According to r²SCAN+rVV10, from the optical spectrum, Li5Hg2Bi5 (P4mm) has a plasma energy of the free electrons of 6.91 eV. At the r²SCAN+rVV10, from the optical spectrum level, AgHg2SbF6 (R-3) shows a plasma energy of the free electrons of 4.38 eV. According to PBEsol, from the optical spectrum, Mg2ZnGa (Fm-3m) (wavelength: 800, thickness: 10) has a plasma energy of the free electrons of 9.06 eV. At the PBEsol, from the optical spectrum level, AgO (P4_2/mmc) (wavelength: 633, thickness: 200) shows a plasma energy of the free electrons of 3.41 eV. According to PBEsol, from the optical spectrum, BaTl2Sb (P4/mmm) (wavelength: 633, thickness: 10) has a plasma energy of the free electrons of 4.44 eV. At the r²SCAN, from the optical spectrum level, SrPdP (P-6m2) shows a plasma energy of the free electrons of 4.94 eV. According to r²SCAN, from the optical spectrum, LiCo2P2 (I4/mmm) has a plasma energy of the free electrons of 3.90 eV. According to r²SCAN, from the optical spectrum, MgPt2Ga (Fm-3m) has a plasma energy of the free electrons of 7.91 eV. According to PBEsol, from the optical spectrum, LiPd2H (I4/mmm) (wavelength: 633, thickness: 10) has a plasma energy of the free electrons of 6.70 eV. According to r²SCAN, from the optical spectrum, NaCu2S2 (P-3m1) has a plasma energy of the free electrons of 2.88 eV. According to r²SCAN, from the optical spectrum, LuPd2Cd (Fm-3m) has a plasma energy of the free electrons of 7.01 eV. According to r²SCAN, from the optical spectrum, Zr2Ag2Al (I4/mmm) has a plasma energy of the free electrons of 4.43 eV. According to r²SCAN+rVV10, from the optical spectrum, RbW4S8 (P-1) (wavelength: 633, thickness: 10) has a plasma energy of the free electrons of 1.58 eV. At the r²SCAN+rVV10, from the optical spectrum level, BaZnGe (P6_3/mmc) shows a plasma energy of the free electrons of 1.92 eV. At the PBE, from the optical spectrum level, Pd2GaAl2 (P-3m1) (wavelength: 633, thickness: 10) shows a plasma energy of the free electrons of 5.84 eV. At the r²SCAN+rVV10, from the optical spectrum level, Sc4NCl6 (Pbam) shows a plasma energy of the free electrons of 1.76 eV. According to r²SCAN+rVV10, from the optical spectrum, Ti3TaC2N2 (R-3m) has a plasma energy of the free electrons of 6.71 eV. According to r²SCAN, from the optical spectrum, Ni2InSn3 (Fmm2) has a plasma energy of the free electrons of 5.51 eV. At the r²SCAN, from the optical spectrum level, Nb2Ni (I4/mcm) shows a plasma energy of the free electrons of 3.90 eV. According to r²SCAN, from the optical spectrum, ordered Mg0.125Hg0.25Cd0.375Zn0.25 (Amm2) (wavelength: 450, thickness: 10) has a plasma energy of the free electrons of 7.39 eV. At the r²SCAN+rVV10, from the optical spectrum level, ThReN3 (R-3c) shows a plasma energy of the free electrons of 4.10 eV. At the r²SCAN+rVV10, from the optical spectrum level, CaHf2N3 (P-3m1) shows a plasma energy of the free electrons of 4.60 eV. At the r²SCAN, from the optical spectrum level, AcBiTe (P4/nmm) shows a plasma energy of the free electrons of 4.35 eV. At the r²SCAN, from the optical spectrum level, BaIn8 (P4/mmm) shows a plasma energy of the free electrons of 5.07 eV.